DFT results

At the MS-PBEl level, neutral Cr_Sc in ScIn2CrS6 [R3] (40-atom supercell) shows a computed largest energy gap near the Fermi level of 1.283 eV and a computed E_gap (HOMO-LUMO) of 1.283 eV. At the MACE-MPA-0+D3(BJ) (machine-learned potential) level, neutral H_i in Ba5Bi2O2 [P4/mmm] (36-atom supercell, elemental reference states) shows an E_form of -0.17 eV.